Be₂SiCN₄ in No. 24; rMS-RPBEl (remark: doubtful: the cell and its end members may not have kept one structure); formation energy referenced to the I4̄2d phases of BeCN₂ and BeSiN₂: 183.3 meV atom⁻¹